Formula  Case  Theory  Remark  Oxygen K-edge absorption threshold shift ΔE relative to the same atom in the absence of the defect [eV]  O K-edge XANES centroid shift (same atom, with defect minus without) [eV]
InGaZnO<sub>4</sub> in the amorphous state  O atom (neighbours Ga at 1.86 Å (which has 4 O), Zn at 1.98 Å (4 O), Zn at 2.24 Å (4 O), In at 2.25 Å (5 O); 2.43 Å from the defect) at an O vacancy (charge +2; the missing O was bonded to 2 In, 1 Ga and 1 Zn; nearest metals Ga at 2.1 Å, In at 2.4 Å, Zn at 2.6 Å, In at 2.8 Å and Zn at 3.2 Å)  r2SCAN with half a core hole  such values missed their lab check; a learned potential made the glass; includes a lasting rearrangement of the glass  0.13  -0.32